Computed values

cyclo[C(CH3)(SiI3)CHCHCHCH] adsorbed on Si-terminated HfSi(210) (axes b < c < a) by rev-vdW-DF2 (remark: an adsorbate has partly split; some starts fell apart, so it may be short-lived) → shortest Si–Hf bond length between adsorbate and surface 2.75 Å, shortest bond from adsorbate Si to surface Si 2.79 Å, shortest I–Hf bond length between adsorbate and surface 2.94 Å, shortest C–Hf bond length between adsorbate and surface 2.62 Å, maximum C-C bond length within the adsorbate 1.56 Å, C-Si bond length of the adsorbed species 2.01 Å